Simulation summary

Within r²SCAN, the recoil ejection of SiF(OH) from the surface of reconstructed amorphous SiO₂ with free OH, plus 0.7 HF per nm² (SiF(OH) recoiling as a unit along the outward normal, bound to the surface by 2 Si–O bonds, its Si initially 1.39 Å below the uppermost atom, 1.45 nm² supercell at 0 K) (remark: a learned potential made the glass) is found to have an average QTAIM charge of the O atoms directly bonded to it before the impulse of -1.61 e.